DFT results

ZnAu2SiS4 [I-42m], at 6 gigapascals
functional: PBEsol
volume: 19 Å³/atom

Cd5ZnTe6 [P31m]
functional: PET-OMAD-S (machine-learned potential)
volume: 33 Å³/atom

PdNiCu4Ga4 [P4mm]
functional: PW91
volume: 14 Å³/atom

Zr2HfGeO8 [P-4m2]
functional: PET-OMAD-S+D3(BJ) (machine-learned potential)
volume: 11 Å³/atom